Computed values

optB88-vdW//rev-vdW-DF2 gives the Al(C₂H₅)Br–Br bond-breaking step Al(C₂H₅)Br₂* → Al(C₂H₅)Br* + Br* on Al-terminated D023-ZrAl₃(110) (remark: the same calculation in rev-vdW-DF2 missed its lab check) an activation energy from the adsorbed reactant of 0.04 eV and a transition-state level on the energy profile, with the gas-phase reactant as zero of -2.05 eV.